{"compound": "Ru", "space_group": "P6₃/mmc, hexagonal", "system": "Ar substituting for Ru at the basal ⟨a⟩ edge dislocation, 1/3⟨11-20⟩(0001) slip system, line direction ξ = ⟨1-100⟩, 1 defect per 9.3 Å of line length", "method": "r²SCAN on PBEsol geometries", "remark": "this method missed its lab check in other metals", "Eb to the dislocation, positive if attractive [eV]": 3.92}